Relaxed structures from a DFT study of Ca on Mg's site in Mg3CdTe4 (P-43m)

They can include metastable forms and reference structures, such as a clean host or a free molecule. Learned potentials proposed many of the starting structures, and made any amorphous part.

A periodic cell (CaCd6Mg17Te24), relaxed in r2SCAN+rVV10:
48
Lattice="6.4584 -6.4584 6.4584 6.4584 -6.4584 -6.4584 6.4584 12.9167 0" pbc="T T T"
Te 8.2 -4.931 -4.939
Te 11.273 -1.63 -4.84
Te 8.106 1.625 -4.836
Te 11.271 4.822 -4.844
Mg 9.73 -6.487 -3.241
Ca 6.462 -3.208 -3.217
Mg 12.911 -3.192 -3.234
Mg 9.744 0.045 -3.23
Mg 6.476 3.201 -3.23
Mg 12.901 3.245 -3.238
Mg 9.651 6.408 -3.232
Te 8.077 -8.078 -1.668
Te 11.275 -4.789 -1.664
Te 4.842 1.602 -1.663
Te 14.553 -1.631 -1.631
Te 11.308 1.667 -1.613
Te 8.079 4.786 -1.62
Te 8.24 -1.516 -1.518
Te 11.163 7.977 -1.532
Cd 12.925 -6.418 -0.053
Mg 9.739 -3.227 0.049
Mg 16.143 -3.236 -0.013
Cd 6.465 0.031 0.039
Cd 12.924 -0.001 0.002
Mg 3.271 3.218 -0.044
Mg 9.686 3.225 0.016
Mg 16.109 3.226 -0.046
Cd 12.912 6.411 0.032
Cd 6.462 6.452 -0.008
Mg 9.648 9.669 0.041
Te 11.166 -7.98 1.505
Te 8.066 -4.804 1.618
Te 4.844 -1.662 1.624
Te 14.57 1.625 1.628
Te 11.323 -1.63 1.67
Te 8.091 1.662 1.671
Te 11.278 4.793 1.668
Te 8.065 8.076 1.666
Mg 9.638 -6.437 3.214
Mg 6.46 -3.23 3.238
Mg 9.687 -0.004 3.226
Mg 12.917 3.187 3.224
Mg 9.692 6.455 3.234
Te 4.828 -4.827 4.824
Te 8.102 -1.639 4.822
Te 11.279 1.619 4.825
Te 14.562 4.776 4.793
Cd 12.92 6.409 6.411

A periodic cell (CaCd6Mg17Te24, charge +2), relaxed in r2SCAN+rVV10 with forces of up to 0.21 eV/Å left:
48
Lattice="6.4584 -6.4584 6.4584 6.4584 -6.4584 -6.4584 6.4584 12.9167 0" pbc="T T T"
Te 11.242 4.803 -4.79
Te 8.15 1.577 -4.726
Te 8.337 -4.198 -4.216
Mg 9.947 -0.025 -3.399
Mg 9.576 6.407 -3.252
Mg 12.825 3.179 -3.196
Ca 5.7 -3.022 -3.087
Mg 9.755 -6.407 -2.995
Te 8.485 -2.175 -2.184
Te 11.273 -11.18 -1.65
Te 11.587 -4.86 -1.669
Te 4.736 1.597 -1.655
Te 8.079 4.724 -1.689
Te 14.421 4.873 -1.71
Te 14.665 -1.615 -1.584
Te 11.27 1.558 -1.582
Te 10.967 7.833 -1.349
Mg 15.99 3.275 -0.099
Cd 6.618 6.525 -0.134
Cd 13.116 -6.48 0.019
Mg 9.909 -3.446 -0.027
Mg 16.136 -3.306 0.038
Cd 12.961 -0.048 0.002
Mg 9.722 3.25 -0.034
Mg 3.386 3.376 0.032
Cd 12.89 6.367 0.094
Mg 9.54 9.669 0.121
Cd 6.111 0.386 0.401
Te 10.955 -7.744 1.308
Te 7.968 -4.673 1.521
Te 5.121 4.846 1.541
Te 11.296 -1.694 1.588
Te 8.231 1.586 1.63
Te 14.56 1.639 1.605
Te 4.692 -1.593 1.687
Te 11.259 4.772 1.71
Te 8.019 8.088 1.724
Mg 9.475 -6.303 3.133
Mg 12.887 -3.283 3.217
Mg 6.45 -3.131 3.22
Mg 9.769 -0.085 3.248
Mg 12.917 3.163 3.219
Mg 6.668 3.281 3.217
Mg 9.7 6.492 3.223
Te 8.129 -8.101 4.78
Te 8.161 -1.693 4.834
Te 11.289 1.616 4.828
Cd 12.513 6.092 6.072

A periodic cell (CaCd12Mg35Te48), relaxed in r2SCAN+rVV10:
96
Lattice="6.4584 12.9167 6.4584 6.4584 6.4584 -12.9167 -6.4584 12.9167 -6.4584" pbc="T T T"
Mg 0.003 16.154 -16.146
Te 1.638 17.751 -14.551
Cd -0.001 12.926 -12.922
Mg 3.228 16.15 -12.92
Cd 0.001 19.339 -12.878
Mg 3.284 22.603 -12.871
Te 4.695 11.409 -11.415
Te 1.612 14.584 -11.294
Te -1.648 17.724 -11.258
Te 4.827 17.735 -11.284
Te 1.643 21.006 -11.285
Te 4.857 24.214 -11.256
Ca 6.458 9.7 -9.679
Mg -3.219 12.914 -9.697
Mg 3.186 12.958 -9.696
Mg 6.46 16.137 -9.691
Mg 0.004 16.155 -9.688
Mg 3.233 19.368 -9.689
Mg 0.006 22.608 -9.696
Mg 6.461 22.594 -9.688
Mg 3.237 25.841 -9.683
Te 1.641 11.282 -8.099
Te -1.607 14.542 -8.124
Te 4.82 14.548 -8.095
Te 1.64 17.739 -8.096
Te 8.092 17.733 -8.095
Te 4.821 21.006 -8.1
Te 1.639 24.202 -8.099
Te 8.067 24.212 -8.121
Te 4.822 27.483 -8.093
Te 4.686 7.967 -7.974
Te 8.241 11.415 -7.965
Mg 3.225 3.228 -6.452
Cd -0.006 6.46 -6.453
Mg -3.221 9.685 -6.465
Cd 0.004 12.919 -6.464
Mg -3.183 16.145 -6.501
Mg 3.228 16.145 -6.459
Mg 9.693 16.145 -6.46
Cd 0.009 19.381 -6.47
Cd 6.453 19.369 -6.464
Mg 3.235 22.607 -6.466
Mg 9.643 22.604 -6.504
Mg 3.183 9.686 -6.418
Cd 6.46 12.96 -6.419
Te -4.696 14.437 -4.944
Te 1.613 8.082 -4.793
Te -1.606 11.26 -4.841
Te 4.823 11.283 -4.831
Te 1.635 14.552 -4.825
Te 8.102 14.583 -4.793
Te -1.628 17.745 -4.833
Te 4.817 17.74 -4.826
Te 11.282 17.745 -4.827
Te 1.646 21.007 -4.835
Te 8.094 21.006 -4.83
Te 4.831 24.199 -4.834
Mg 0.019 22.609 -3.254
Mg 3.229 6.458 -3.226
Mg 0.004 9.694 -3.228
Mg -3.185 12.878 -3.236
Mg 3.227 12.916 -3.232
Mg -0.001 16.147 -3.231
Mg 6.436 16.144 -3.221
Mg 9.636 19.327 -3.23
Mg -3.172 19.421 -3.234
Mg 3.23 19.375 -3.23
Mg 6.462 22.604 -3.235
Te -1.649 8.123 -1.663
Te 1.656 24.177 -1.665
Te 1.637 4.821 -1.634
Te 4.828 8.098 -1.645
Te 1.64 11.281 -1.637
Te -1.634 14.548 -1.637
Te 4.812 14.544 -1.633
Te 1.634 17.741 -1.637
Te 8.059 17.711 -1.618
Te -1.594 21.045 -1.635
Te 4.828 21.009 -1.642
Cd 0.007 6.505 -0.05
Mg 3.236 9.688 -0.008
Cd 0.007 12.913 0
Cd 6.462 12.92 -0.005
Mg 3.227 16.146 0
Cd 0.012 19.384 0.002
Cd 0.001 25.796 -0.045
Te 1.645 8.091 1.631
Te 4.829 11.279 1.624
Te 1.64 14.548 1.636
Te 8.094 14.548 1.639
Te 4.819 17.738 1.637
Te 1.643 21.023 1.637
Mg 3.231 12.906 3.222
Mg 6.457 16.144 3.228
Mg 3.227 19.378 3.224
Te 4.817 14.548 4.818

A periodic cell (CaCd6Mg17Te24), relaxed in HSE06:
48
Lattice="6.4584 -6.4584 6.4584 6.4584 -6.4584 -6.4584 6.4584 12.9167 0" pbc="T T T"
Te 8.214 -4.946 -4.958
Te 11.274 -1.626 -4.838
Te 8.107 1.624 -4.839
Te 11.272 4.823 -4.844
Mg 9.733 -6.488 -3.242
Ca 6.461 -3.215 -3.221
Mg 12.912 -3.193 -3.233
Mg 9.745 0.05 -3.23
Mg 6.479 3.2 -3.231
Mg 12.901 3.246 -3.238
Mg 9.645 6.404 -3.233
Te 8.073 -8.073 -1.668
Te 11.277 -4.792 -1.662
Te 4.846 1.601 -1.665
Te 14.552 -1.628 -1.63
Te 11.31 1.667 -1.611
Te 8.078 4.786 -1.618
Te 8.247 -1.5 -1.503
Te 11.148 7.957 -1.514
Cd 12.927 -6.416 -0.057
Mg 16.102 3.225 -0.052
Mg 16.145 -3.235 -0.014
Cd 6.464 0.036 0.042
Cd 12.922 -0.002 0
Mg 3.276 3.22 -0.05
Mg 9.688 3.225 0.019
Cd 12.915 6.409 0.038
Cd 6.463 6.451 -0.007
Mg 9.642 9.67 0.046
Mg 9.743 -3.226 0.052
Te 11.154 -7.967 1.488
Te 8.068 -4.805 1.619
Te 4.846 -1.66 1.621
Te 14.563 1.622 1.624
Te 11.323 -1.626 1.671
Te 8.095 1.656 1.672
Te 11.281 4.796 1.67
Te 8.06 8.074 1.665
Mg 9.637 -6.434 3.215
Mg 6.458 -3.232 3.236
Mg 9.689 -0.005 3.231
Mg 12.92 3.188 3.226
Mg 9.69 6.456 3.234
Te 8.098 -1.639 4.82
Te 11.285 1.62 4.829
Te 14.562 4.783 4.797
Te 11.285 8.086 4.823
Cd 12.918 6.407 6.407

A periodic cell (CaCd6Mg17Te24, charge +2), relaxed in HSE06:
48
Lattice="6.4584 -6.4584 6.4584 6.4584 -6.4584 -6.4584 6.4584 12.9167 0" pbc="T T T"
Te 11.241 4.805 -4.792
Te 8.152 1.574 -4.738
Te 8.355 -4.172 -4.193
Mg 9.949 -0.024 -3.404
Mg 12.828 3.183 -3.195
Mg 9.575 6.407 -3.249
Ca 5.703 -3.019 -3.087
Mg 9.755 -6.403 -2.997
Te 8.505 -2.197 -2.206
Te 11.266 -11.18 -1.652
Te 11.575 -4.852 -1.671
Te 4.738 1.601 -1.655
Te 8.079 4.722 -1.685
Te 14.425 4.878 -1.706
Te 14.661 -1.62 -1.585
Te 11.275 1.557 -1.585
Te 10.968 7.853 -1.363
Mg 15.989 3.275 -0.094
Cd 6.612 6.519 -0.128
Cd 13.106 -6.48 0.014
Mg 9.908 -3.446 -0.023
Mg 16.142 -3.304 0.033
Cd 12.961 -0.051 0.003
Mg 9.724 3.244 -0.035
Mg 3.386 3.376 0.033
Cd 12.885 6.378 0.087
Mg 9.536 9.671 0.12
Cd 6.106 0.386 0.402
Te 10.959 -7.755 1.323
Te 7.969 -4.674 1.524
Te 5.116 4.838 1.547
Te 11.3 -1.699 1.59
Te 8.228 1.581 1.629
Te 14.556 1.639 1.609
Te 4.692 -1.592 1.689
Te 11.261 4.773 1.703
Te 8.02 8.086 1.724
Mg 9.477 -6.301 3.135
Mg 12.894 -3.288 3.215
Mg 6.449 -3.132 3.222
Mg 9.772 -0.087 3.249
Mg 12.914 3.167 3.219
Mg 6.667 3.275 3.215
Mg 9.698 6.487 3.223
Te 8.125 -8.098 4.781
Te 8.161 -1.693 4.836
Te 11.293 1.614 4.826
Cd 12.506 6.093 6.068

A periodic cell (CaCd6Mg17Te24, charge +2), relaxed in DD-RSH-CAM:
48
Lattice="6.4584 -6.4584 6.4584 6.4584 -6.4584 -6.4584 6.4584 12.9167 0" pbc="T T T"
Te 11.237 4.801 -4.788
Te 8.156 1.577 -4.736
Te 8.364 -4.167 -4.189
Mg 9.949 -0.022 -3.404
Mg 12.828 3.185 -3.195
Mg 9.573 6.404 -3.249
Ca 5.702 -3.022 -3.088
Mg 9.756 -6.406 -2.997
Te 8.509 -2.2 -2.21
Te 11.261 -11.177 -1.657
Te 11.571 -4.847 -1.675
Te 4.735 1.605 -1.658
Te 8.081 4.715 -1.687
Te 14.43 4.874 -1.71
Te 14.665 -1.624 -1.588
Te 11.272 1.562 -1.589
Te 10.957 7.853 -1.363
Mg 15.989 3.274 -0.096
Cd 6.613 6.518 -0.127
Cd 13.104 -6.48 0.013
Mg 9.907 -3.445 -0.021
Mg 16.142 -3.304 0.033
Cd 12.961 -0.051 0.004
Mg 9.724 3.242 -0.033
Mg 3.386 3.378 0.03
Cd 12.884 6.38 0.086
Mg 9.534 9.672 0.123
Cd 6.111 0.383 0.398
Te 10.951 -7.756 1.325
Te 7.974 -4.67 1.53
Te 11.298 -1.703 1.594
Te 8.231 1.586 1.634
Te 14.562 1.643 1.613
Te 5.112 4.834 1.551
Te 4.69 -1.595 1.692
Te 11.258 4.77 1.707
Te 8.022 8.091 1.729
Mg 9.477 -6.3 3.137
Mg 12.895 -3.29 3.215
Mg 6.447 -3.133 3.223
Mg 9.772 -0.086 3.247
Mg 12.914 3.167 3.218
Mg 6.668 3.275 3.216
Mg 9.697 6.487 3.221
Te 8.129 -8.103 4.777
Te 8.165 -1.695 4.83
Te 11.289 1.617 4.822
Cd 12.508 6.095 6.071

A periodic cell (CaCd6Mg17Te24), relaxed in DD-RSH-CAM:
48
Lattice="6.4584 -6.4584 6.4584 6.4584 -6.4584 -6.4584 6.4584 12.9167 0" pbc="T T T"
Te 8.224 -4.947 -4.96
Te 11.272 -1.63 -4.835
Te 8.111 1.628 -4.835
Te 11.268 4.819 -4.84
Mg 9.735 -6.489 -3.241
Ca 6.46 -3.215 -3.22
Mg 12.912 -3.193 -3.234
Mg 9.747 0.052 -3.231
Mg 6.479 3.201 -3.232
Mg 12.9 3.246 -3.238
Mg 9.642 6.402 -3.234
Te 8.077 -8.078 -1.672
Te 11.274 -4.787 -1.666
Te 4.843 1.605 -1.669
Te 14.555 -1.632 -1.633
Te 11.306 1.671 -1.615
Te 8.08 4.781 -1.621
Te 8.257 -1.498 -1.502
Te 11.137 7.955 -1.512
Cd 12.929 -6.414 -0.058
Mg 3.278 3.221 -0.051
Mg 16.101 3.224 -0.054
Mg 16.145 -3.235 -0.014
Cd 6.465 0.037 0.043
Cd 12.921 -0.002 0
Mg 9.688 3.225 0.02
Cd 12.916 6.407 0.039
Cd 6.463 6.45 -0.007
Mg 9.641 9.67 0.047
Mg 9.744 -3.226 0.054
Te 11.145 -7.965 1.487
Te 8.072 -4.8 1.623
Te 4.842 -1.665 1.624
Te 14.566 1.626 1.628
Te 11.32 -1.63 1.675
Te 8.099 1.661 1.675
Te 11.277 4.792 1.675
Te 8.063 8.078 1.67
Mg 9.637 -6.432 3.216
Mg 6.458 -3.232 3.237
Mg 9.69 -0.004 3.231
Mg 12.92 3.188 3.227
Mg 9.689 6.455 3.234
Te 8.103 -1.643 4.815
Te 11.28 1.623 4.825
Te 14.566 4.779 4.793
Te 11.28 8.089 4.819
Cd 12.917 6.406 6.406
